r2SCAN predicts that SrNiZnGe2 (space group I4mm, No. 107) has a density of 6.253 g/cm³, a mean distance to the nearest neighbour of 2.557 Å, a lattice constant a of 4.334 Å, a lattice constant c of 10.10 Å and a mean distance from the Zn site to its 5 nearest neighbours of 2.655 Å.

r2SCAN predicts that Co2AuCu (space group P4/mmm, No. 123) has a density of 12.16 g/cm³, a mean distance to the nearest neighbour of 2.559 Å, a lattice constant a of 3.620 Å, a lattice constant c of 3.944 Å and a mean distance from the Co site to its 12 nearest neighbours of 2.638 Å.